formula; symmetry; system; theory; remark; result
Lu₄SiSe₃; I4/mmm; -; PET-OMat-S (machine-learned potential); without LO-TO splitting; highest zone-center phonon 335 cm⁻¹
LiAgAlInS4; I-4; -; GW (G₀W₀@HSE06); -; calculated smallest direct gap 3.655 eV
Ba₅Ga₆; P6̄m2; -; PET-OMat-S (machine-learned potential); without LO-TO splitting; highest zone-center phonon 200 cm⁻¹
ScSeS; P1̄; -; DFT-HSE06; -; formation energy -1.7 eV per atom
Si₃Ge₄; C2/m; -; sX-LDA; -; calculated band gap 0.7 eV
V₃Rh₃Co₂; Immm; at a pressure of 12 GPa; DFT-PBEsol; -; "longest distance from Co to its first shell of neighbours 2.539 Å; change in volume -4.146 %"
Cd₃PdGa₃Sn₂; P6̄2m; -; PET-MAD-S 1.6 (machine-learned potential); -; lowest optical phonon at the zone centre (negative if imaginary) 47.37 cm⁻¹
Ti₂Mo₂N₃; I4/mmm; -; DFT-r2SCAN; -; volume 11 Å³ per atom
RuAu₃Al₄; P4/mmm; -; optPBE-vdW; -; volume 16 Å³ per atom
W2Pd3Pt3; C222; -; DFT-r2SCAN; -; "reflectance at 589 nm 57.63 %; refractive index at 589 nm 4.759; extinction coefficient at 589 nm 3.430; refractive index at 193 nm 1.055; extinction coefficient at 193 nm 2.102"
Ta₅VCr₂; I4/mmm; -; HSEsol; -; density of states within about 0.2 eV of the Fermi level 0.880 states/eV per atom
NdOI; P4/nmm; -; MACE-MPA-0+D3(BJ) (machine-learned potential); -; volume 25 Å³ per atom
V3MnO8; Cm; -; DFT-r2SCAN; -; magnetic moment 0.5 μB per atom
MgZn₄Se₄Te; Imm2; -; PET-MAD-S 1.6+D3(BJ) (machine-learned potential); -; bulk modulus 57 GPa
CsRbK2Pt2Te4; C2; +1% biaxial strain in the (010) plane; PET-OMat-S (machine-learned potential); -; volume 37 Å³ per atom
CuTa₂W₅; Pm; at the lattice parameters of TiTa₂W₅; HSE03; -; density of states within about 0.2 eV of the Fermi level 0.482 states/eV per atom